Calculated properties

## CaLaCu2Ga2 in P-3m1
r2SCAN results
magnitude of e²qQ/h at the La site: 22.4 MHz
highest pure quadrupole resonance frequency of lanthanum: 4.80 MHz
Cu-site V_zz: 4.47 ×10²¹ V/m²
asymmetry parameter of the electric field gradient at Cu: 0.00
magnitude of e²qQ/h at the Cu site: 23.8 MHz
highest pure quadrupole resonance frequency of copper: 11.9 MHz

## tetragonal BaPdZnSi2 in I-4m2, #119
r2SCAN results
magnitude of e²qQ/h at the Pd site: 6.29 MHz
highest pure quadrupole resonance frequency of palladium: 1.89 MHz
Zn-site V_zz: -1.07 ×10²¹ V/m²
asymmetry parameter of the electric field gradient at Zn: 0.00
magnitude of e²qQ/h at the Zn site: 3.14 MHz
highest pure quadrupole resonance frequency of zinc: 0.943 MHz

## rhombohedral NaPb2ScO6 in R3, #146
r2SCAN results
magnitude of e²qQ/h at the Sc site: 10.4 MHz
highest pure quadrupole resonance frequency of scandium: 2.23 MHz

## tetragonal K2CuHgF6 in I4/m, #87
r2SCAN+U results
magnitude of e²qQ/h at the Cu site: 116 MHz
highest pure quadrupole resonance frequency of copper: 57.8 MHz

## tetragonal La2Ni3RuSb4 in P-4m2, #115
r2SCAN results
magnitude of e²qQ/h at the Ru site: 72.9 MHz
highest pure quadrupole resonance frequency of ruthenium: 21.9 MHz

## Hf2Ni9Zn in P4/mmm
r2SCAN results
magnitude of e²qQ/h at the Zn site: 0.400 MHz
highest pure quadrupole resonance frequency of zinc: 0.120 MHz

## rhombohedral Na4In3GaS8 in R-3m, #166
r2SCAN results
magnitude of e²qQ/h at the Ga site: 1.88 MHz
highest pure quadrupole resonance frequency of gallium: 0.940 MHz

## trigonal RbNaTcF6 in P-31c, #163
r2SCAN results
magnitude of e²qQ/h at the Na site: 1.60 MHz
highest pure quadrupole resonance frequency of sodium: 0.798 MHz
Tc-site V_zz: 0.98 ×10²¹ V/m²
asymmetry parameter of the electric field gradient at Tc: 0.00
magnitude of e²qQ/h at the Tc site: 3.07 MHz
highest pure quadrupole resonance frequency of technetium: 0.512 MHz

## orthorhombic Ca2ZnZrS5 in Cmc21, #36
r2SCAN results
magnitude of e²qQ/h at the Zr site: 15.2 MHz
highest pure quadrupole resonance frequency of zirconium: 4.40 MHz

## tetragonal La2MgPd4Sn3 in P-4m2, #115
r2SCAN results
magnitude of e²qQ/h at the Mg site: 6.22 MHz
highest pure quadrupole resonance frequency of magnesium: 1.87 MHz

## tetragonal Ca2LaSiN in P4/mmm, #123
r2SCAN results
magnitude of e²qQ/h at the N site: 0.997 MHz
highest pure quadrupole resonance frequency of nitrogen: 0.748 MHz

## cubic Hf3Pt3Sb4 in I-43d, #220
r2SCAN results
magnitude of e²qQ/h at the Sb site: 210 MHz
highest pure quadrupole resonance frequency of antimony: 62.9 MHz

## tetragonal CsRbHg2F8 in I-4, #82
r2SCAN results
magnitude of e²qQ/h at the Rb site: 7.76 MHz
highest pure quadrupole resonance frequency of rubidium: 3.88 MHz

## ScAu2Al2 in I4/mmm
r2SCAN results
magnitude of e²qQ/h at the Al site: 2.14 MHz
highest pure quadrupole resonance frequency of aluminum: 0.643 MHz

## MoCrB in Pnma
r2SCAN results
magnitude of e²qQ/h at the Cr site: 7.52 MHz
highest pure quadrupole resonance frequency of chromium: 3.81 MHz
B-site V_zz: 0.23 ×10²¹ V/m²
asymmetry parameter of the electric field gradient at B: 0.78
magnitude of e²qQ/h at the B site: 0.229 MHz
highest pure quadrupole resonance frequency of boron: 0.125 MHz

## monoclinic CaMg14Ti in Pm, #6
r2SCAN results
magnitude of e²qQ/h at the Ti site: 8.14 MHz
highest pure quadrupole resonance frequency of titanium: 1.74 MHz